Calculations on an oxygen vacancy (V$_{\mathrm{O}}$) in monoclinic hafnium dioxide (3-fold Hf-coordinated O site, mean distance 2.08 Å, total magnetic moment 0 μB for q = +2 and 1 μB for q = +1) with HISS (remark: such values missed their lab check) yield a structural relaxation energy of the q = +2 state from the atomic positions of the q = +1 state of 1.35 eV, a Huang–Rhys factor on the q = +2 potential energy surface, starting from the q = +1 structure of 45, a ħω_eff, charge state q = +2, along the +2/+1 configuration coordinate of 26 meV, a structural relaxation energy of the q = +1 state from the atomic positions of the q = +2 state of 1.35 eV, a Huang–Rhys factor on the q = +1 potential energy surface, starting from the q = +2 structure of 43 and a ħω_eff, charge state q = +1, along the +2/+1 configuration coordinate of 27 meV.